DFT results

formula	case	theory	bond length d_Ge–H in the product for the bond formed in the reaction [angstrom]
Ge(111) with a monolayer of H (one on each outermost Ge atom)	etch step (*Ge)SiBr3 + HBr(g) → *GeH + SiBr4(g) (HBr breaking the last Si-Ge back bond), in-plane cell area of 1.25 nm²	r2SCAN+rVV10	1.54